Simulation summary

| Compound | Case | Method | Remark | NQCC C_Q for Ga-71 [MHz] |
|---|---|---|---|---|
| low-density amorphous InGaZnO4 (5.53 g/cm³) | Ga atom (bonded to 4 O; 3.54 Å from the defect) at an O vacancy holding one H (charge -1; as H on metal; the missing O was bonded to 1 In, 1 Ga and 2 Zn; nearest metals Zn at 1.9 Å, Ga at 1.9 Å, In at 2.3 Å, Zn at 2.4 Å and Ga at 3.5 Å) | LAK on r²SCAN geometries | such values missed their lab check; a learned potential made the glass; it may ionize in a larger cell; metals trap two of the electrons, and in HSE06 such forms are almost never as stable as charge +1 | -18.8 |